Formula; System; Functional; Remark; Result
N2H4 adsorption complex on clean Ir(111); coverage 0.98 per nm², intact; r2SCAN+rVV10; -; "distortion energy of the surface on adsorption 0.10 eV; ΔE_def of the adsorbate 0.44 eV; interaction energy of the deformed adsorbate and surface -2.40 eV; nonlocal vdW term of the adsorption energy -0.36 eV; change in vibrational zero-point energy (ZPE) due to adsorption 0.10 eV; highest harmonic vibrational frequency of the adsorbate 3494 cm⁻¹"
SiMe3(OMe) adsorbed on amorphous Si3N4 with 4.3 NH2 and 4.3 NH per nm²; coverage 0.86 per nm², intact; r2SCAN+rVV10; "one small patch, and a learned potential made the glass; the surface is metastable, as it has a lower form"; "distortion energy of the surface on adsorption 0.09 eV; ΔE_def of the adsorbate 0.03 eV; interaction energy of the deformed adsorbate and surface -0.81 eV; nonlocal vdW term of the adsorption energy -0.39 eV"
Hf(NEtMe)4 adsorbed on Si0.5Ge0.5(100)-(2×1), with one Cl on each dimer atom; coverage 0.41 per nm², intact; r2SCAN+rVV10; "the gap nearly closes, so it's sensitive to the cell and method; one random arrangement of the alloy"; "distortion energy of the surface on adsorption 0.00 eV; ΔE_def of the adsorbate 0.07 eV; interaction energy of the deformed adsorbate and surface -0.74 eV; nonlocal vdW term of the adsorption energy -0.52 eV"
MoO2Cl2 adsorbed on GaN(0001) with OH on 3/4 of the top Ga atoms and H2O on the remaining 1/4; coverage 0.95 per nm², intact; r2SCAN+rVV10; "the slab has an unscreened polarization field; the surface is metastable, as it has a lower form; a bond of the surface opens"; "distortion energy of the surface on adsorption 4.70 eV; ΔE_def of the adsorbate 2.81 eV; interaction energy of the deformed adsorbate and surface -8.90 eV; nonlocal vdW term of the adsorption energy -0.55 eV; change in vibrational zero-point energy (ZPE) due to adsorption 0.04 eV; highest harmonic vibrational frequency of the adsorbate 984 cm⁻¹"
TaF5 adsorbed on the α-cristobalite SiO2 (101) surface with 2.4 OSiMe3 nm⁻² and 2.4 OH nm⁻²; coverage 0.61 per nm², intact; r2SCAN+rVV10; "distant slab atoms move, so it may depend on the cell's size; one of several forms of this termination"; "distortion energy of the surface on adsorption 0.47 eV; ΔE_def of the adsorbate 0.42 eV; interaction energy of the deformed adsorbate and surface -2.10 eV; nonlocal vdW term of the adsorption energy -0.44 eV; change in vibrational zero-point energy (ZPE) due to adsorption 0.02 eV; highest harmonic vibrational frequency of the adsorbate 735 cm⁻¹"
HfF4 adsorption complex on clean Cu(111); coverage 1.14 per nm², intact; r2SCAN+rVV10; -; "distortion energy of the surface on adsorption 0.06 eV; ΔE_def of the adsorbate 1.07 eV; interaction energy of the deformed adsorbate and surface -1.78 eV; nonlocal vdW term of the adsorption energy -0.36 eV; change in vibrational zero-point energy (ZPE) due to adsorption 0.00 eV; highest harmonic vibrational frequency of the adsorbate 664 cm⁻¹"
NH2 adsorbed on Si(110), with one H on each top Si atom; coverage 0.80 per nm², intact; r2SCAN+rVV10; "at best metastable, as a reacted form is lower in r2SCAN+rVV10; a bond of the surface opens"; "distortion energy of the surface on adsorption 2.19 eV; ΔE_def of the adsorbate 0.02 eV; interaction energy of the deformed adsorbate and surface -3.60 eV; nonlocal vdW term of the adsorption energy -0.12 eV; change in vibrational zero-point energy (ZPE) due to adsorption 0.20 eV; highest harmonic vibrational frequency of the adsorbate 3494 cm⁻¹"
CO adsorbed on hydroxylated hexagonal La2O3(0001), with 10.0 OH per nm²; coverage 0.83 per nm², intact; r2SCAN+rVV10; "one of several forms of this termination; the surface is metastable, as it has a lower form"; "distortion energy of the surface on adsorption 0.05 eV; ΔE_def of the adsorbate 0.00 eV; interaction energy of the deformed adsorbate and surface -0.37 eV; nonlocal vdW term of the adsorption energy -0.14 eV; change in vibrational zero-point energy (ZPE) due to adsorption 0.04 eV; highest harmonic vibrational frequency of the adsorbate 2163 cm⁻¹"
N adsorbed on the clean m-HfO2(001) surface; coverage 0.95 per nm²; r2SCAN+rVV10; "the surface is metastable, as it has a lower form; a bond of the surface opens"; "distortion energy of the surface on adsorption 1.35 eV; interaction energy of the deformed adsorbate and surface -3.89 eV; nonlocal vdW term of the adsorption energy -0.13 eV; change in vibrational zero-point energy (ZPE) due to adsorption 0.09 eV; highest harmonic vibrational frequency of the adsorbate 1071 cm⁻¹"
H2O adsorbed on bare Ge(100), with buckled dimers (p(2×2)); coverage 0.78 per nm², intact; r2SCAN+rVV10; -; "distortion energy of the surface on adsorption 0.06 eV; ΔE_def of the adsorbate 0.01 eV; interaction energy of the deformed adsorbate and surface -0.72 eV; nonlocal vdW term of the adsorption energy -0.10 eV; change in vibrational zero-point energy (ZPE) due to adsorption 0.09 eV; highest harmonic vibrational frequency of the adsorbate 3746 cm⁻¹"
thiophene adsorbed on bare Ru(0001); coverage 0.99 per nm², intact; r2SCAN+rVV10; at best metastable, as a reacted form is lower in r2SCAN+rVV10; "distortion energy of the surface on adsorption 0.32 eV; ΔE_def of the adsorbate 1.23 eV; interaction energy of the deformed adsorbate and surface -4.50 eV; nonlocal vdW term of the adsorption energy -0.65 eV"
SiH2I2 on defective single-layer MoS2 (unsupported), with 1 in 16 S sites of the top S layer vacant; coverage 0.72 per nm², intact; r2SCAN+rVV10; -; "distortion energy of the surface on adsorption 0.00 eV; ΔE_def of the adsorbate 0.00 eV; interaction energy of the deformed adsorbate and surface -0.51 eV; nonlocal vdW term of the adsorption energy -0.37 eV; change in vibrational zero-point energy (ZPE) due to adsorption 0.01 eV; highest harmonic vibrational frequency of the adsorbate 2257 cm⁻¹"